Task: estimate the r2SCAN+rVV10 result for C24H24FeN6O2Se2 in P-1, no. 2.
Answer: H–O nearest-neighbor distance 1.01 Å, H–C nearest-neighbor distance 1.08 Å, N–C nearest-neighbor distance 1.18 Å, C–C nearest-neighbor distance 1.38 Å, C–Se nearest-neighbor distance 1.77 Å and N–Fe nearest-neighbor distance 2.05 Å

Q: What does DFT (r2SCAN) give for Zn9Au2Y in I41/amd, no. 141?
A: The density of electronic states at εF is 0.23 per eV per atom.

Q: What does DFT (r2SCAN) give for Pt2NiMg in P4/mmm, no. 123?
A: The avg. Bader vol. (Mg) is 4.7 Å³, the avg. Bader vol. (Ni) is 10.6 Å³ and the avg. Bader vol. (Pt) is 20.4 Å³.

Task: estimate the DFT (r2SCAN) result for Nb2SrFr2O7 in C2/m, no. 12.
Answer: electron band mass 0.62 m₀

Task: estimate the r2SCAN+U result for Ca2MnGaO5 in Pnma.
Answer: magnitude of CQ(Mn) 11.1 MHz, highest nuclear quadrupole resonance frequency of manganese 3.21 MHz, Vzz(Ga) -7.69 ×10²¹ V/m², EFG asymmetry (Ga) 0.31, magnitude of CQ(Ga) 31.8 MHz and highest nuclear quadrupole resonance frequency of gallium 16.2 MHz

Task: estimate the GW (G0W0 from r2SCAN) result for Sn2InBi3Se8 in C2/m, no. 12.
Answer: theoretical smallest direct gap 0.85 eV, quasiparticle weight at the valence band maximum 0.76 and QP renormalization factor Z_CBM 0.78

Q: What does hybrid DFT (HSE06) give for AgYF4 in I41/amd, no. 141?
A: The theoretical smallest direct gap is 4.67 eV and the theoretical band gap with SOC is 4.58 eV.

Task: estimate the r2SCAN+rVV10 result for Bi2Sn3Ba2 in C2/m, no. 12.
Answer: Sn–Sn nearest-neighbor distance 2.94 Å, Sn–Bi nearest-neighbor distance 3.10 Å and Ba–Bi nearest-neighbor distance 3.53 Å

Task: estimate the DFT (r2SCAN) result for CaNi2Zn3 in P6/mmm.
Answer: shear modulus μ 40.6 GPa, elastic modulus (E) 107 GPa, Poisson's ratio 0.32, D_calc 6.37 g/cc, hydrostatic bulk modulus 97.6 GPa and universal anisotropy index A^U 0.04

Task: estimate the r2SCAN+rVV10 result for C5H7N2O3PZn in P21/c, no. 14.
Answer: E above hull 146 meV atom⁻¹, atomization energy per atom 4.74 eV atom⁻¹ and D_calc 2.17 g/cc

Task: estimate the r2SCAN+rVV10 result for ZnIn2S4 in P63mc.
Answer: effective mass of electrons in the (001) plane 0.19 m₀ and c-axis electron effective mass 0.17 m₀

Q: What does DFT (r2SCAN) give for Pd5YS in P4/mmm, no. 123?
A: The cell volume per atom is 16.6 A^3/atom.